{"compound": "hafnium nitride", "space_group": "P63/mmc", "method": "SevenNet-0 (machine-learned potential)", "formation enthalpy [eV/atom]": -1.77, "expt.": "HfN (cubic, Fm-3m): formation enthalpy = -88.24 kcal/mol"}
{"compound": "lutetium fluoride", "space_group": "P-3m1", "system": "4 GPa", "method": "DFT-PBEsol", "remark": "doubtful", "cell length a [Å]": 3.752, "c [Å]": 4.166, "mean NN distance [Å]": 2.153, "shortest Lu–X distance (X in the first shell) [Å]": 2.083, "maximum first-shell Lu–neighbour separation r_max [Å]": 2.224}
{"compound": "MgZnO2", "space_group": "Pm", "system": "biaxial ε∥ = +1%, (010) plane", "method": "PET-OMAD-S (machine-learned potential)", "V/N [Å^3/atom]": 12.0}
{"compound": "YScGaN3", "space_group": "Imm2", "system": "biaxial ε∥ = +3%, (001) plane", "method": "MACE-MPA-0+D3(BJ) (machine-learned potential)", "energy difference ΔE with respect to the unstrained lattice [meV atom⁻¹]": 23.88, "mean biaxial stress (tension positive) [GPa]": 10.44}